First-principles data

We ran PBE+D3 on CeAuSn (P6_3mc) and found that its net moment is 0.32 μB per atom.